Calculated properties

Crystal  Space group  Method  Lightness in the CIE L*a*b* color space  CIE a*  CIE 1976 b* coordinate  CIELAB chroma
Ca2Cu3Si  R-3m  r2SCAN meta-GGA  87  -2  13  13
Ca3PdAl3Ge2  P-62m  r2SCAN meta-GGA  79  -8  5  9
Sc2Zn2Al  P4/mbm  r2SCAN meta-GGA  80  -2  2  3
ZrVCo  Imma  r2SCAN meta-GGA  82  0.00  2  2
LuCuSb2  P4/nmm  r2SCAN meta-GGA  75  3  -2  3
PdAsS  Pmn21  r2SCAN meta-GGA  72  -3  -4  5
PtRhTe6  R-3  r²SCAN+rVV10  83  1  -1  1
YScPt  P-62m  r2SCAN meta-GGA  71  2  6  6
La2CuZn3Ge4  P-4m2  r2SCAN meta-GGA  80  1  -1  2
Hf2FePt  P4/mmm  r2SCAN meta-GGA  75  0.00  1  1
Nb2VGa2  P4/mbm  r2SCAN meta-GGA  76  0.00  0.00  0.00
Ag3Sn4  C2/m  r2SCAN meta-GGA  91  -1  4  4
ZrNi5Si  P4/mmm  r2SCAN meta-GGA  83  0.00  3  3
CaHf3Zr2N6  C2/m  r2SCAN meta-GGA  87  -9  47  48
Sr2Pt5Si4  Fmmm  r2SCAN meta-GGA  74  1  7  7
Zr10Bi3Sb3  P-62m  r2SCAN meta-GGA  74  4  2  5
Ca3Mg2Al9  Immm  r2SCAN meta-GGA  85  -2  -3  4
Zr2P  Pnma  r2SCAN meta-GGA  76  2  4  5
TaRh6Be5  Immm  r2SCAN meta-GGA  76  1  2  3
IrAgZn2  P4/mmm  r2SCAN meta-GGA  77  0.00  7  7
ErPd3S4  Pm-3n  r2SCAN meta-GGA  70  4  3  4
Ca2Mg4Zn3  C2/m  r2SCAN meta-GGA  91  -1  2  2
Ba2PdAs2  C2/m  r²SCAN+rVV10  66  1  -2  2
Mg4Ga5Sn  P4/mmm  r2SCAN meta-GGA  94  -2  0.00  2
LaNi4Pt  Cmmm  r2SCAN meta-GGA  81  1  2  2
Zr4NiSi4  C2/m  r2SCAN meta-GGA  75  0.00  2  2
Ag5Zn6Ga  Immm  r2SCAN meta-GGA  89  -1  1  1
La2In3Ge3  Pmmm  r2SCAN meta-GGA  87  -1  4  5
LaY2AlC  P4/mmm  r2SCAN meta-GGA  76  -1  -4  4
IrZn3  I4/mmm  r2SCAN meta-GGA  71  2  1  2
ScMgPt2Al2  P-3m1  r2SCAN meta-GGA  77  3  8  9
ScCuZn  P-62m  r2SCAN meta-GGA  81  -8  7  10